compound & space group & case & method & remark & substitution energy [eV] \\
\hline
C15 ZrMo2 & Fd-3m & Y_Zr, substituted fraction x = 1/8 & DFT-r2SCAN & - & 0.92 \\
w-boron nitride & P6_3mc & P_N, substituted fraction x = 1/18 & PBE+D3 & doubtful: it includes the strain energy of another functional's geometry & 6.33 \\
stannite copper zinc tin sulphide & - & Ga_Zn, substituted fraction x = 1/4 & DFT (LDA) & doubtful: it includes the strain energy of another functional's geometry & 0.65 \\
zinc-blende magnesium selenide & - & Au_Mg, substituted fraction x = 1/27 & PBEsol+D3 & doubtful: it includes the strain energy of another functional's geometry & 3.78 \\
Hg2SeTe & R3m & Ag_Hg (next to 3 Se and 1 Te), substituted fraction x = 1/14 & MACE-MPA-0+D3(BJ) (machine-learned potential) & - & 0.15 \\
FeNiB2 & Pmn2_1 & S_B (next to 2 B, 3 Fe and 4 Ni), substituted fraction x = 1/16 & r²SCAN+rVV10 & doubtful: it includes the strain energy of another functional's geometry & 2.73 \\
NaMo3S3 & P6_3/m & Ag_Na, substituted fraction x = 1/4 & AM05 & doubtful: it includes the strain energy of another functional's geometry & 2.59 \\
SnSi3Ge4 & P-43m & Ga_Sn, substituted fraction x = 1/4 & DFT-r2SCAN & doubtful & -0.26 \\
titanium nickel stannide (TiNiSn) & I-4m2 & Au_Ni, +0.75% biaxial strain in the (001) plane, 1/8 doping & MACE-MPA-0+D3(BJ) (machine-learned potential) & - & 0.64 \\
ilmenite magnesium metastannate & - & Si_Sn, substituted fraction x = 1/8 & PET-OMat-S (machine-learned potential) & - & -2.42 \\
TiSnSe4 & P3m1 & Sb substituting for Se (site 3 of 4), 1 in 16 & SevenNet-l3i5+D3(BJ) (machine-learned potential) & - & 1.53 \\
Si2N2O & Cmc21 & Cl substituting for O, 1 in 6 & SevenNet-0 (machine-learned potential) & - & 3.80 \\
Rb2BrI & P4/mmm & S_I, substituted fraction x = 1/8 & MACE-MPA-0+D3(BJ) (machine-learned potential) & - & 1.99 \\
Ge3Si3N8 & C2 & Ga_Ge (site 1 of 2), substituted fraction x = 1/6 & WC & doubtful: it includes the strain energy of another functional's geometry & 0.99 \\
RuCo3GeSi3 & R3 & Fe_Ru, substituted fraction x = 1/4 & DFT-PBE & - & 0.21 \\
SrZn2Sb2 & P-3m1 & Ge substituting for Sb, 1 in 12 & DFT-PBEsol & - & 0.57 \\
titanium(III) nitride (TiN) & I4/mmm & C_N, -0.75% biaxial strain in the (001) plane, 1/16 doping & PET-OMAD-S (machine-learned potential) & - & 1.76 \\
NiTeSe & P3m1 & S substituting for Te, 1 in 9 & DFT-r2SCAN & doubtful: it includes the strain energy of another functional's geometry & -0.12 \\
In2Ga3As5 & Cm & Pb_In (site 1 of 2), substituted fraction x = 1/6 & DFT-PBE & doubtful: it includes the strain energy of another functional's geometry & 1.02 \\
PtIn2 & Fm-3m & Zn substituting for In, 1 in 16 & DFT-r2SCAN & - & 0.47 \\
1T-stannic selenide & P-3m1 & In_Sn, substituted fraction x = 1/9 & SevenNet-l3i5+D3(BJ) (machine-learned potential) & - & 0.09 \\
AlCu & R-3m & Fe_Cu, substituted fraction x = 1/16 & DFT (LDA) & - & -0.02 \\
Ge3C5 & P-43m & B_Ge, substituted fraction x = 1/24 & DFT-r2SCAN & - & 0.00 \\
MoWS4 & P-6m2 & Cr substituting for W, under +1.6% of biaxial strain in the (0001) plane, 1 in 4 & rev-vdW-DF2 & doubtful & 0.68 \\